Simulation summary

[LDA] K4GaB3C4 (Imm2) (remark: doubtful: it includes the strain energy of another functional's geometry): formation energy referenced to the P63/mmc phases of KBC and KGaC = 125.4 meV/atom
[sX-LDA] cubic NiSnSb (#216): mean atomic volume = 19.9 Å³/atom
[N12] HfNbSn (I4/mmm): DOS near EF (about ±0.2 eV) = 0.525 states/eV per atom, Voigt–Reuss–Hill shear modulus = 46.75 GPa, modulus of elasticity (Hill average) = 126.5 GPa, second-order elastic constant C11 = 168.4 GPa, second-order elastic constant C12 = 153.4 GPa, second-order elastic constant C13 = 98.50 GPa
[HSE] CuHg2AlS4 (I-4): enthalpy of formation = -0.61 eV atom⁻¹
[MS0] tetragonal Ca3AlN3 (#123): DOS near EF (about ±0.2 eV) = 0.306 states/eV per atom
[r2SCAN+D3(BJ)] chalcopyrite CdSnAs2 (#122), +2% uniaxial strain along [110]: ΔE vs. the undeformed cell = 2.295 meV/atom, uniaxial stress (tension positive) = 1.319 GPa
[r²SCAN] monoclinic SnSi2Ge4C (#6): D_calc = 4.898 g/cm^3, mean NN distance = 2.238 Å, a = 6.300 Å, b-axis lattice constant = 3.807 Å, cell parameter along the c axis = 6.748 Å, interaxial angle β in the conventional cell = 90.12 °
[MACE-MPA-0+D3(BJ) (machine-learned potential)] rhombohedral CdAl2S4 (#166): lowest Γ-point phonon frequency excluding acoustic modes (imaginary reported as negative) = 53.45 cm-1
[r²SCAN] tetragonal AgAuCdSiS4 (#82) (remark: without LO-TO splitting): maximum zone-center phonon frequency (no LO-TO splitting) = 494 cm-1
[vdW-DF3-opt1] B3Al2P4As (R3m): DOS near EF (about ±0.2 eV) = 0.095 states/eV per atom
[r²SCAN] Ca2NF (Fd-3m): Γ-point frequency of the computational cell's topmost phonon branch = 540.8 cm-1
[HLE17] orthorhombic FeGeO3 (#51), on the lattice of CuGeO3: highest spin magnetic moment among all atomic sites = 3.622 μ_B
[r²SCAN] ZrV2Ru3 (P4/mmm): phonon contribution to the basal-plane electrical resistivity at 300 K = 35.16 uOhm cm, c-axis electron-phonon resistivity at 300 K = 69.37 uOhm cm, electron-phonon interaction constant lambda = 0.689, electronic MFP λe (T = 300 K) = 4.455 nm
[HISS+SOC] orthorhombic RbMgAuS2 (#67): calculated lowest direct bandgap = 3.177 eV
[PET-OMAD-S (machine-learned potential)] Sc5YN6 (Pmmm): mean atomic volume = 11.7 Å³/atom
[rVV10] monoclinic SnGe7As8Se8 (#3) (remark: doubtful): harmonic average of the effective mass of holes over crystal directions = 0.830 m0
[GGA-PBEsol] orthorhombic PbZn4Te5 (#44): harmonic average of the effective mass of holes over crystal directions = 0.461 m0
[rVV10] eta-Hf3N2 (#166) (remark: without LO-TO splitting): maximum zone-center phonon frequency (no LO-TO splitting) = 490 cm-1
[GGA-PBEsol] tetragonal NaZnAsO4 (#82), +2% uniaxial strain along [100], other dimensions held: ΔE vs. the undeformed cell = 1.231 meV/atom, uniaxial stress (tension positive) = 1.362 GPa
[vdW-DF-C09] tetragonal Ti4FeZn (#123): mean atomic volume = 14.7 Å³/atom
[r²SCAN] orthorhombic GaAl3N3Sb (#38): calculated energy band gap = 0.00 eV
[GGA-PBEsol] orthorhombic NiPb4 (#69): calculated energy band gap = 0.00 eV
[GGA-PBEsol] tetragonal KCsAl2Si2 (#99): DOS near EF (about ±0.2 eV) = 0.122 states/eV per atom
[PET-OMat-S (machine-learned potential)] MgScCu2 (P4/mmm) (remark: without LO-TO splitting): maximum zone-center phonon frequency (no LO-TO splitting) = 254 cm-1
[r²SCAN] Zr2SiGeO8 (I-4m2), -1% biaxial strain in the (110) plane: calculated lowest direct bandgap = 5.448 eV
[LDA] rhombohedral Ba2AsCl (#166), on the lattice of Ba2PCl: lowest Γ-point phonon frequency excluding acoustic modes (imaginary reported as negative) = 81.13 cm-1
[HISS] tetragonal TiIrRuAl6 (#99): calculated energy band gap = 0.00 eV
[HSE] tetragonal Ta3W2Nb (#123) (remark: doubtful: it includes the strain energy of another functional's geometry): enthalpy of formation = -0.06 eV atom⁻¹
[SevenNet-0 (machine-learned potential)] HfNi5 (Cmmm): enthalpy of formation = -0.33 eV atom⁻¹
[r²SCAN] alpha-quartz SiO2 (P3221), at 8 GPa: volumetric change = -13.25 %
[r²SCAN] trigonal RuSF (#156) (remark: doubtful: it includes the strain energy of another functional's geometry): enthalpy of formation = -0.99 eV atom⁻¹
[r2SCAN+D3(BJ)-ATM] stannite-type Cu2CdGeTe4, -1.6% uniaxial strain along [001]: calculated lowest direct bandgap = 0.191 eV